Simulation summary

| crystal | symmetry | theory | bulk modulus B [GPa] |
|---|---|---|---|
| trigonal TiNb2 | P-3m1 | r2SCAN meta-GGA | 153 |
| orthorhombic Cu2TiSe3 | Pmmn | r2SCAN meta-GGA | 20 |